Computed values

DFT-PBEsol predicts that the (010) surface of MgCdZn2O4 (Cm) (8.3 Å film) has a surface energy of 1.00 J/m2.
PET-MAD-S 1.6 (machine-learned potential) gives Li5Zn (P-62m) a bulk modulus of 21 GPa.
hybrid DFT (HSE06) gives the rock salt TlI(001) surface (7.1-Å-thick slab) a calculated band gap of 3.54 eV. In experiments on bulk TlI (Cmcm), the band gap is 2.8 eV.
MACE-MPA-0 (machine-learned potential) predicts that a S(N) center in rock salt TiN (1 of 16 replaced) has a substitution energy of 2.37 eV.
DFT-PBEsol predicts that the orthorhombic CoP(100) surface (10.0-Å-thick slab) has a density of states within about 0.2 eV of the Fermi level of 0.582 states/eV per atom.
HSE06@PBE gives a two-dimensional structure of W₂Se₃Te (C2/m, monoclinic) (2-layer stack) a calculated band gap of 1.61 eV.
DFT-PBEsol gives the rock salt CrN(110) surface (Fm3̄m, cubic) (4.3-Å-thick slab) (remark: not the ground state) a work function of 4.64 eV.
DFT-PBEsol gives PbBi (P2₁/m, monoclinic) a volume of 31.2 Å³/atom.
HSE06@PBE predicts that a sheet of HfZrS4 (C2/m) (1 layer) has a calculated smallest direct gap of 2.231 eV.
DFT (r2SCAN) gives the trigonal Te(0001) surface (11.9-Å-thick slab) an ionization energy of 5.35 eV. Experiment gives Te (P3121) an ionisation energy of 4.9 eV (photoemission threshold).
PBE+D3(BJ) gives a neutral Se vacancy (site 3 of 6) in HfTaSe3Te (Pm) (24-atom cell, from the pure elements) a defect formation energy of 3.41 eV.
PBE0@PBE predicts that the Zn₂SSe(010) surface (Cm, monoclinic) (3.9-Å-thick slab) has a calculated band gap of 4.76 eV.
RPBE gives beta-SiC a calculated widest gap near the Fermi level of 1.428 eV and a calculated gap between filled and empty levels of 1.428 eV. In the lab, it shows a band gap of 2.3 eV (3C, indirect).
DFT-PBE gives the face-centered cubic Co(110) surface (8.7-Å-thick slab) a density of states within about 0.2 eV of the Fermi level of 1.162 states/eV per atom, a spin polarisation near the Fermi level of -74.08 % and a largest spin moment on one atom of 1.835 μB.
hybrid DFT (HSE06) gives the (110) surface of CsCl-type CsI (Pm-3m) (6.4 Å film) a calculated band gap of 4.41 eV. Experimentally, bulk CsI (Pm-3m) has a band gap of 6.1 eV (300 K, Tl-activated scintillator).
optB88-vdW gives the InAl₂P₃(100) surface (I4̄m2, tetragonal) (4.0-Å-thick slab) an electron affinity of 3.99 eV.